Calculated properties

Task: estimate the r²SCAN result for PtNiGe₂ (platinum nickel germanide) (space group Pm) (biaxially strained by +2.4% in the (100) plane, cell otherwise fixed).
Answer: average nearest-neighbor distance 2.429 Å, shortest Ge–neighbor distance in the first coordination shell 2.387 Å and longest Ge–X distance (X = first-shell neighbor) 3.036 Å

Q: What does SevenNet-0 (machine-learned potential) give for LiGaSe₂ (lithium gallium selenide) (space group P4̄m2)?
A: The formation energy from the elements is -0.90 eV/atom.

Task: estimate the LAK result for AgYIn₂I₆ (silver yttrium indium iodide) (space group R3) (fixed KYIn₂I₆ cell).
Answer: computed E_g (direct) 2.898 eV

Task: estimate the SevenNet-l3i5 (machine-learned potential) result for Mg₆TiO₈ (magnesium titanium oxide) (space group Fm3̄m).
Answer: formation energy from the elements -2.76 eV/atom

Task: estimate the HSE result for Na₂ZnSnSe₄ (sodium zinc tin selenide) (space group I4̄2m) (33% unlike-species pairs, I4̄2m ordering).
Answer: computed energy band gap 1.15 eV

Q: What does HSE give for ZrNbC (zirconium niobium carbide) (space group P3̄m1) (at 2.5 GPa)?
A: The density of states N(E) averaged over approximately E_F ± 0.4 eV is 0.409 states/eV per atom.

Q: What does HSE give for intermetallic PrAgAl₃ (space group I4mm) (biaxially strained by +1.5% in the (100) plane, cell otherwise fixed)?
A: The magnetization M is 0.42 μB per atom.

Q: What does GGA-PBEsol give for Cs₂SnCl₂At₂ (space group I4/mmm) (at 0.5 GPa)?
A: The electron effective mass m* is 0.24 m_e.

Q: What does GGA-PBEsol give for CsLaIn2Cl6 (space group R3)?
A: The min. optical phonon freq. at Γ (imag. as negative) is 37.40 1/cm.

Q: What does PBEsol+SOC give for Ta₂Mn₃Ge (tantalum manganese germanide) (space group R3̄m) (ferromagnetic alignment)?
A: The magnetization M is 0.48 μB per atom.

Q: What does MS0 give for Pb₂FeNbO₆ (lead iron niobium oxide) (space group Fm3̄m) (fixed Pb₂AlNbO₆ cell)?
A: The density of states N(E) averaged over approximately E_F ± 0.2 eV is 0.405 states/eV per atom, the DOS spin polarization near E_F is -100 % and the largest local spin magnetic moment μ_spin is 0.839 Bohr magnetons.
Experiment gives unstrained PbFe0.5Nb0.5O3 (alloy, rhombohedral perovskite, R3) an ordered moment of 2.55 μB (polycrystal, for Fe, 4.2 K, neutron diffraction).

Q: What does HSE give for stannite Cu₂CdGeTe₄ ((001) in-plane biaxial strain of -1.2%)?
A: The V/N is 28.6 Å³ per atom.